compound  case  theory  Ga-F Wiberg bond order (forming bond)
the first transition state in the aqueous cleavage of the Ga-O bond of Ga(OH)F(H2O)-OGa(OH)2(H2O) (a cluster model of Ga2O3) by HF with H3O⁺  3 further explicit waters, etchant at 1 mol/L, its parts already together, a path on which the metal first binds the new group; at this point: Ga-F forms  ωB97M-V/SMD//B3LYP-D4  0.06